DFT results

We ran DFT (r2SCAN) on SnSbSe3 in P-3m1 and found that its calculated band gap is 0.00 eV.
We ran G0W0 with spin-orbit coupling on Cs2Sr2SbAsO6 in P21 and found that its calculated band gap is 5.80 eV.
We ran hybrid DFT (HSE06) on Rb4Pd2PoSe2S in Pmma and found that its calculated band gap is 1.25 eV.
We ran hybrid DFT (HSE06) on AgBiS2 in Pnma and found that its calculated band gap is 1.88 eV. Experiment gives AgBiS2 (phase not stated) an optical gap of 0.9 eV (reflectivity).
When Tl2HgSnTe4 in I-42m is calculated with hybrid DFT (HSE06), the calculated band gap is 0.46 eV.
When KNbS2 in P63/mmc is calculated with hybrid DFT (HSE06), the calculated band gap is 1.36 eV.
We ran hybrid DFT (HSE06) on BiCd2BF4 in C2 and found that its calculated band gap is 1.55 eV.
When NaAsN2 in I-42d is calculated with hybrid DFT (HSE06), the calculated band gap is 4.50 eV.
We ran DD-RSH-CAM with spin-orbit coupling on SrYAlTiO6 in R3 and found that its calculated band gap is 6.21 eV.
When SrHgO2 in R-3m is calculated with DFT (r2SCAN), the calculated band gap is 2.85 eV.
We ran hybrid DFT (HSE06) on ZnSn3O7 in Pmn21 and found that its calculated band gap is 2.94 eV.
When SrIr2P2 in P3221 is calculated with DFT (r2SCAN), the calculated band gap is 0.38 eV.